{"compound": "Li2MgZnBi2", "space_group": "P-4m2", "method": "r2SCAN", "remark": "doubtful: the gap is so narrow that the bands may be inverted", "effective mass of electrons [m_0]": 0.02}
{"compound": "CdSn2I4Br2", "space_group": "C2/m", "method": "r2SCAN+rVV10", "remark": "doubtful: the cell and its end members may not have kept one structure", "mixing energy relative to CdSn2I6 and CdSn2Br6 in the C2/m structure [meV atom⁻¹]": 10.73}
{"compound": "Li2CdSnTeSe3", "space_group": "Cm", "method": "MACE-MPA-0 (machine-learned potential)", "polycrystalline shear modulus in the Voigt-Reuss-Hill approximation [GPa]": 12.60, "polycrystalline Young's modulus (Hill) [GPa]": 32.62, "largest normal-mode wavenumber at the simulation cell's Brillouin-zone center [cm⁻¹]": 330.5, "mixing energy relative to Li2CdSnTe4 and Li2CdSnSe4 in the I-42m structure [meV atom⁻¹]": 6.433, "Poisson's ratio νH in the Hill approximation": 0.294, "polycrystalline longitudinal sound velocity [km s⁻¹]": 3.125}
{"compound": "LaY3Sb2Se2", "space_group": "Pm", "method": "PET-OMAD-S (machine-learned potential)", "remark": "without LO-TO splitting", "top zone-centre optical mode [cm⁻¹]": 188}